DFT results

According to r2SCAN, orthorhombic La2Pt3Zn in No. 69 has a ħω_p (intraband, unscreened) of 3.46 eV, a lowest bare plasma energy over all polarisations of 3.18 eV, an energy of the lowest plasmon mode of 11.37 eV, a solar absorptance αs (opaque) of 47 %, a visible transmittance T_vis at a film thickness of 10 nm of 30 % and a spectral width of the indefinite-permittivity range of 0.00 eV. At the r2SCAN level, CaRuSi2 in P21/m shows a ħω_p (intraband, unscreened) of 3.84 eV, a lowest bare plasma energy over all polarisations of 2.91 eV, an energy of the lowest plasmon mode of 17.04 eV, a solar absorptance αs (opaque) of 52 %, a visible transmittance T_vis at a film thickness of 10 nm of 35 % and a spectral width of the indefinite-permittivity range of 0.00 eV. According to r2SCAN, W3Mo5 in Amm2 has a ħω_p (intraband, unscreened) of 7.06 eV, an energy of the lowest plasmon mode of 10.85 eV, a solar absorptance αs (opaque) of 35 %, a visible transmittance T_vis at a film thickness of 10 nm of 15 %, a spectral width of the indefinite-permittivity range of 0.00 eV and an average interband ε₂ between 800 and 2500 nm of 21. At the r2SCAN level, hexagonal LaAu2Al3 in No. 191 shows a ħω_p (intraband, unscreened) of 5.51 eV, a lowest bare plasma energy over all polarisations of 5.25 eV, an energy of the lowest plasmon mode of 12.85 eV, a −ε′/ε″ (633 nm) of 0.10, a solar absorptance αs (opaque) of 36 % and a visible transmittance T_vis at a film thickness of 10 nm of 19 %. According to r2SCAN, tetragonal Ni12Sn3Te in No. 123 has a ħω_p (intraband, unscreened) of 2.42 eV, a lowest bare plasma energy over all polarisations of 1.51 eV, an energy of the lowest plasmon mode of 16.64 eV, a −ε′/ε″ (633 nm) of 0.63, a solar absorptance αs (opaque) of 37 % and a visible transmittance T_vis at a film thickness of 10 nm of 29 %. According to r2SCAN, tetragonal Li2TiIr2ZnGa2 in No. 115 has a ħω_p (intraband, unscreened) of 4.17 eV, a lowest bare plasma energy over all polarisations of 3.40 eV, an energy of the lowest plasmon mode of 16.50 eV, a solar absorptance αs (opaque) of 46 %, a visible transmittance T_vis at a film thickness of 10 nm of 21 % and a spectral width of the indefinite-permittivity range of 0.00 eV. According to r2SCAN, monoclinic ZrNiPd in No. 12 has a ħω_p (intraband, unscreened) of 3.57 eV, a lowest bare plasma energy over all polarisations of 2.92 eV, an energy of the lowest plasmon mode of 11.22 eV, a solar absorptance αs (opaque) of 49 %, a visible transmittance T_vis at a film thickness of 10 nm of 30 % and a spectral width of the indefinite-permittivity range of 0.00 eV. According to r2SCAN, tetragonal ZrNiIrZn in No. 119 has a ħω_p (intraband, unscreened) of 4.68 eV, a lowest bare plasma energy over all polarisations of 2.51 eV, an energy of the lowest plasmon mode of 15.43 eV, a −ε′/ε″ (633 nm) of 0.02, a solar absorptance αs (opaque) of 42 % and a visible transmittance T_vis at a film thickness of 10 nm of 23 %.